First-principles data

1. cubic Ti2Ir6B (Fm-3m), scandium-on-titanium substitution (Sc_Ti), 1 in 8: revTPSS (remark: doubtful: it includes the strain energy of another functional's geometry) energy of substitution -0.46 eV
2. cubic DyCu4In (F-43m), tin-on-indium substitution (Sn_In), 1 in 4: r²SCAN (remark: doubtful: the cells may be in different spin or electronic states, so their differences needn't come from the stated change) energy of substitution -1.41 eV